## α-Zr, neutral vacancy, vs. pure elements, 36 atoms/cell
PBE results
formation energy: 2.06 eV
measured: Zr (β (bcc), Im-3m): vacancy formation energy 1.75 eV

## Mn$_{2}$NH (R$\bar{3}$m), neutral vacancy on the N sublattice, vs. pure elements, 28 atoms/cell
PBE results
formation energy: 0.77 eV

## CsRbNi$_{2}$Cl$_{6}$ (cesium rubidium nickel chloride) (P$\bar{6}$m2), neutral vacancy on the Cl sublattice (site 1 of 2), vs. pure elements, 30 atoms/cell
PBEsol results
remark: doubtful: it includes the strain energy of another functional's geometry
formation energy: 2.32 eV

## Pb3C2Ge (P3m1), neutral Pb vacancy (next to 1 C), 24-atom cell, from the pure elements
r2SCAN results
formation energy: -0.06 eV

## ThPt$_{2}$Si$_{2}$ (thorium platinum silicide) (Immm), neutral vacancy on the Pt sublattice, biaxially strained by -1.2% in the (100) plane, supercell of 25 atoms, pure-element chemical potentials
PBEsol results
formation energy: 1.52 eV

## SnSi$_{5}$Ge$_{6}$ (P3m1), neutral vacancy on the Ge sublattice (site 2 of 6), vs. pure elements, 48 atoms/cell
r2SCAN results
remark: doubtful: a label or description may not fit the structure that was computed
formation energy: 1.39 eV

## Co2NiSi6 (I4/mmm), neutral Si interstitial, 45-atom cell, from the pure elements
r2SCAN results
formation energy: 3.01 eV

## HfTiSi$_{4}$ (hafnium titanium silicide) (Amm2), neutral vacancy on the Si sublattice (site 1 of 4), vs. pure elements, 30 atoms/cell
PBE results
formation energy: 0.73 eV